Simulation summary

[DFT (PBEsol)] CuMnSb in #119, +3% uniaxial strain parallel to [110]: cell length a = 4.278 Å, lattice parameter c = 5.882 Å, density = 7.418 g/cm3, ⟨dNN⟩ = 2.596 Å, min. Cu–1NN distance = 2.596 Å, longest Cu bond length in the first coordination shell = 2.596 Å